DFT results

Task: estimate the G0W0 from r2SCAN result for orthorhombic As1 Os1 P1 (Pmn2₁) (start: r²SCAN).
Answer: least direct gap by G0W0 from r2SCAN 1.41 eV and excess of the least direct gap over the band gap by G0W0 from r2SCAN 0.32 eV

Task: estimate the DFT-r2SCAN result for In2SeS2 (I41/amd).
Answer: bulk modulus 55 GPa

Q: What does DFT-r2SCAN give for a (0001)-oriented surface of trigonal Cd2 Mg6 O7 Ti4 (P3̄m1)?
A: The surface energy is 0.92 J/m2.

Task: estimate the DFT-r2SCAN result for warwickite-type MgInO(BO₃).
Answer: formation energy -2.50 eV/atom